Computed values

1. underdense amorphous InGaZnO4 of density 5.24 g/cm³, O atom (bonded to 1 In and 2 Zn at 1.89 to 2.07 Å), quenched sample no. 4, free of defects: HSE06 on r2SCAN geometries (remark: such values missed their lab check; a learned potential made the glass) ¹⁷O quadrupolar coupling constant C_Q 6.23 MHz